{"formula": "otherwise H-terminated Si(110)", "case": "band of the rock of GeH3 bonded to Si (mixed with the motion of the slab's own bonds; 2 modes per cell) at the reacting site before the step GeH3* → GeH* + H2(g) (at two bonded surface atoms (Si-GeH3 and Si-H)), computational cell 1.3 nm² in area", "xc": "DFT-PBEsol", "intensity-weighted average harmonic wavenumber [cm⁻¹]": 456}
{"formula": "amorphous SiO₂ with a surface OH density of 4.1 nm⁻²", "case": "band of the bend of OH bonded to Si (mixed with the antisymmetric Si-O stretch of OH bonded to Si; motion of the slab's own bonds; the 2nd highest in wavenumber of 4 such; one mode per cell) at the reacting site before the step O-H* + HfCl4 → O-HfCl3* + HCl, computational cell 1.5 nm² in area", "xc": "rev-vdW-DF2", "remark": "such values missed their lab check in r2SCAN+rVV10; one small patch, and a learned potential made the glass", "harmonic vibrational frequency [cm⁻¹]": 1019}